Simulation summary

## cubic ZrIrSb (zirconium iridium antimonide) (space group F-43m, No. 216), temperature: 300
Boltzmann equation in PET-MAD, on a structure that the potential relaxed and DFT didn't results
share of the lattice thermal conductivity that is tunnelling between modes at 300 K by the Boltzmann equation in a learned potential: 0.0 %
share of the heat-carrying phonons' scattering that is by four-phonon collisions at 300 K by the Boltzmann equation in a learned potential: 6 %
free path beyond which half of the heat is carried at 300 K by the Boltzmann equation in a learned potential: 40.8 nm

## trigonal Al₂B₂O₇Rb₂ (space group P-31c, No. 163), temperature: 300
Boltzmann equation in PET-MAD, on a structure that the potential relaxed and DFT didn't results
share of the lattice thermal conductivity that is tunnelling between modes at 300 K by the Boltzmann equation in a learned potential: 23 %
share of the heat-carrying phonons' scattering that is by four-phonon collisions at 300 K by the Boltzmann equation in a learned potential: 18 %
free path beyond which half of the heat is carried at 300 K by the Boltzmann equation in a learned potential: 1.8 nm

## orthorhombic GeLi₂MoN₄ (space group Pmn2₁, No. 31), temperature: 300
Boltzmann equation in PET-MAD, on a structure that the potential relaxed and DFT didn't results
share of the lattice thermal conductivity that is tunnelling between modes at 300 K by the Boltzmann equation in a learned potential: 1 %
share of the heat-carrying phonons' scattering that is by four-phonon collisions at 300 K by the Boltzmann equation in a learned potential: 4 %
free path beyond which half of the heat is carried at 300 K by the Boltzmann equation in a learned potential: 72.4 nm

## monoclinic Cs₃K₂ThP₃ (cesium potassium thorium phosphide) (space group C2/m, No. 12), temperature: 300
Boltzmann equation in PET-MAD, on a structure that the potential relaxed and DFT didn't results
share of the lattice thermal conductivity that is tunnelling between modes at 300 K by the Boltzmann equation in a learned potential: 29 %
share of the heat-carrying phonons' scattering that is by four-phonon collisions at 300 K by the Boltzmann equation in a learned potential: 16 %
free path beyond which half of the heat is carried at 300 K by the Boltzmann equation in a learned potential: 4.4 nm

## orthorhombic Rb₂SrHgSb₂ (rubidium strontium mercury antimonide) (space group Pmc2₁, No. 26), temperature: 300
Boltzmann equation in PET-OMAD, on a structure that the potential relaxed and DFT didn't results
share of the lattice thermal conductivity that is tunnelling between modes at 300 K by the Boltzmann equation in a learned potential: 31 %
share of the heat-carrying phonons' scattering that is by four-phonon collisions at 300 K by the Boltzmann equation in a learned potential: 11 %
free path beyond which half of the heat is carried at 300 K by the Boltzmann equation in a learned potential: 11.4 nm

## RbPN2 (space group Cmce), temperature: 300
Boltzmann equation in PET-MAD, on a structure that the potential relaxed and DFT didn't results
share of the lattice thermal conductivity that is tunnelling between modes at 300 K by the Boltzmann equation in a learned potential: 4 %
share of the heat-carrying phonons' scattering that is by four-phonon collisions at 300 K by the Boltzmann equation in a learned potential: 6 %
free path beyond which half of the heat is carried at 300 K by the Boltzmann equation in a learned potential: 7.0 nm

## trigonal Ce₂N₂Se (space group P-3m1, No. 164), temperature: 300
Boltzmann equation in PET-OMat, on a structure that the potential relaxed and DFT didn't results
share of the lattice thermal conductivity that is tunnelling between modes at 300 K by the Boltzmann equation in a learned potential: 1 %
share of the heat-carrying phonons' scattering that is by four-phonon collisions at 300 K by the Boltzmann equation in a learned potential: 6 %
free path beyond which half of the heat is carried at 300 K by the Boltzmann equation in a learned potential: 39.3 nm

## tetragonal KBa₄Bi₃O (potassium barium bismuth oxide) (space group I4/mcm, No. 140), temperature: 300
Boltzmann equation in PET-MAD, on a structure that the potential relaxed and DFT didn't results
share of the lattice thermal conductivity that is tunnelling between modes at 300 K by the Boltzmann equation in a learned potential: 8 %
share of the heat-carrying phonons' scattering that is by four-phonon collisions at 300 K by the Boltzmann equation in a learned potential: 17 %
free path beyond which half of the heat is carried at 300 K by the Boltzmann equation in a learned potential: 25.3 nm

## KReO4 (space group I41/a), temperature: 300
Boltzmann equation in PET-MAD, on a structure that the potential relaxed and DFT didn't results
share of the lattice thermal conductivity that is tunnelling between modes at 300 K by the Boltzmann equation in a learned potential: 21 %
share of the heat-carrying phonons' scattering that is by four-phonon collisions at 300 K by the Boltzmann equation in a learned potential: 16 %
free path beyond which half of the heat is carried at 300 K by the Boltzmann equation in a learned potential: 9.3 nm

## hexagonal La₂O₂S (space group P6₃/mmc, No. 194), temperature: 300
Boltzmann equation in PET-MAD, on a structure that the potential relaxed and DFT didn't results
share of the lattice thermal conductivity that is tunnelling between modes at 300 K by the Boltzmann equation in a learned potential: 1 %
share of the heat-carrying phonons' scattering that is by four-phonon collisions at 300 K by the Boltzmann equation in a learned potential: 4 %
free path beyond which half of the heat is carried at 300 K by the Boltzmann equation in a learned potential: 46.4 nm

## cubic LiBa₂ReO₆ (lithium barium rhenium oxide) (space group Fm-3m, No. 225), temperature: 300
Boltzmann equation in PET-MAD, on a structure that the potential relaxed and DFT didn't results
share of the lattice thermal conductivity that is tunnelling between modes at 300 K by the Boltzmann equation in a learned potential: 9 %
share of the heat-carrying phonons' scattering that is by four-phonon collisions at 300 K by the Boltzmann equation in a learned potential: 10 %
free path beyond which half of the heat is carried at 300 K by the Boltzmann equation in a learned potential: 17.7 nm

## trigonal Ce₂N₂S (space group P-3m1, No. 164), temperature: 300
Boltzmann equation in PET-OMat, on a structure that the potential relaxed and DFT didn't results
share of the lattice thermal conductivity that is tunnelling between modes at 300 K by the Boltzmann equation in a learned potential: 1 %
share of the heat-carrying phonons' scattering that is by four-phonon collisions at 300 K by the Boltzmann equation in a learned potential: 4 %
free path beyond which half of the heat is carried at 300 K by the Boltzmann equation in a learned potential: 66.9 nm